DFT results

Calculations on tetragonal ordered Ba<sub>0.25</sub>Ca<sub>0.75</sub>HN in I4mm with GGA-PBEsol (remark: doubtful: the cell and its end members may not have kept one structure) yield an energy of mixing from BaHN and CaHN in the I4mm structure of 48.88 meV/atom.